## HfGaAl (space group P4/nmm)
LDA results
density of states N(E) averaged over approximately EF ± 0.2 eV: 0.385 states/eV per atom

## Co2PtNi8(001) (space group C2/m, #12), film thickness 5.4 Å
BEEF-vdW results
density of states N(E) averaged over approximately EF ± 0.2 eV: 1.371 states/eV per atom
spin polarization near EF: -70.38 %
largest on-site spin moment: 1.964 μ_B